Computed values

According to HSE06, Li replacing Sr (Li_Sr) in Sr₂Sn (No. 62) (Wyckoff position 4c at (0.15, 0.25, 0.57)) has a (0/-) thermodynamic transition level above the valence band edge of 0.01 eV and a (0/-) thermodynamic transition level below the conduction band edge of 0.58 eV.

At the r²SCAN with HSE06 band edges level, F replacing Se (F_Se) in Ag₂PSe₃ (No. 19) (crystallographic site 4a located at 0.24, 0.2, 0.79) shows a (+/-) thermodynamic transition level above the valence band edge of 0.87 eV and a (+/-) thermodynamic transition level below the conduction band edge of 1.00 eV.

According to HSE06, H at an interstitial site (Hᵢ) in BiSb₃Se₆ (No. 11) has a (+/-) thermodynamic transition level above the valence band edge of 0.60 eV and a (+/-) thermodynamic transition level below the conduction band edge of 0.23 eV.

According to HSE06, H at an interstitial site (Hᵢ) in ordered ZnGeAs₁.₅P₀.₅ (No. 5) has a (+/-) thermodynamic transition level above the valence band edge of 0.98 eV and a (+/-) thermodynamic transition level below the conduction band edge of 0.37 eV.